Computed values

α-quartz SiO2 in P3221, Pt on Si's site, net spin 2 μB at charge 0 and 1 μB at charge -1
functional: HSE06
remark: one vibration describes it poorly; such values missed their lab check
SHR in charge state 0, from the geometry of charge state -1: 40
effective phonon energy ħΩ in charge state 0, along the 0/-1 configuration coordinate: 18 meV
SHR in charge state -1, from the geometry of charge state 0: 35
effective phonon energy ħΩ in charge state -1, along the 0/-1 configuration coordinate: 21 meV
emission bandwidth at 0 K for electron capture by a center of charge 0: 0.51 eV
full width at half maximum of the emission band at 0 K for hole capture at charge -1: 0.52 eV